{"compound": "Zr₂Pd₃Te₁₀", "space_group": "P1̄, no. 2", "system": "neutral vacancy on the Te sublattice (V_Te) (site 5 of 5), 30-atom cell, from the pure elements", "method": "rVV10", "ΔEf [eV]": 1.25}
{"compound": "fergusonite LuNbO4", "space_group": "C2/c", "system": "Mn substituting for Lu, 1 in 4", "method": "HSE06 hybrid DFT", "energy of substitution [eV]": 6.43}
{"compound": "HfTi₂SnS₈", "space_group": "C2/m, no. 12", "system": "Sb on the S site (Sb_S) (next to 1 Hf and 2 Ti), 1 in 32", "method": "BEEF-vdW", "density of states within about 0.4 eV of the Fermi energy [states/eV per atom]": 0.315}
{"compound": "Zr4TiN5", "space_group": "I4/m", "system": "neutral N interstitial, 30-atom cell", "method": "HSE06 hybrid DFT", "density of states within about 0.4 eV of the Fermi energy [states/eV per atom]": 0.278}
{"compound": "MgPbBr₄", "space_group": "P2/m, no. 10", "system": "free-standing 2D crystal, 2 layers", "method": "r2SCAN+rVV10", "electron affinity (EA) [eV]": 3.49}
{"compound": "Nb₄W₃Mo₄", "system": "thin (110)-oriented layer, about 9 Å thick (on the ordered crystal's own axes)", "method": "HSEsol", "theoretical band-gap energy [eV]": 0.00}
{"compound": "Ca2BiSb", "space_group": "R3m", "system": "(11-20) surface, 9.8 Å film", "method": "r2SCAN meta-GGA", "remark": "doubtful: the gap is so narrow that the bands may be crossed or inverted", "theoretical band-gap energy [eV]": 0.09}
{"compound": "TaNb₉C₅", "space_group": "P3m1, no. 156", "system": "B on the C site (B_C) (site 2 of 5), 20% B", "method": "optB88-vdW", "density of states within about 0.4 eV of the Fermi energy [states/eV per atom]": 0.548}